DD-RSH-CAM gives Ge on Mg's site in MgZn7Se8 (F-43m) (an ordered alloy) a (2+/+) defect level above the top of the valence band of 1.68 eV, a (2+/+) defect level below the bottom of the conduction band of 1.52 eV, a (+/0) defect level above the top of the valence band of 1.92 eV and a (+/0) defect level below the bottom of the conduction band of 1.28 eV. DD-RSH-CAM gives interstitial N (N_i) in luzonite Ga0.75Al0.25As (ordered alloy) (remark: a lower state may be missing; this method missed its lab check) a (+/0) defect level above the top of the valence band of 0.13 eV, a (+/0) defect level below the bottom of the conduction band of 1.76 eV, a (0/-) defect level above the top of the valence band of 0.88 eV and a (0/-) defect level below the bottom of the conduction band of 1.01 eV.